- W$_{3}$MoS$_{2}$Se$_{6}$ (Pm), +3% [010] uniaxial strain, lateral dimensions fixed: LDA strain-induced change in total energy 10.61 meV per atom, uniaxial normal stress (compression negative) 5.631 GPa
- GaAlP$_{2}$ (R3m), biaxial ε$_{∥}$ = -3%, (0001) plane: GFN1-xTB (tight binding) strain-induced change in total energy 15.44 meV per atom, average in-plane normal stress (+ tensile, − compressive) -3.807 GPa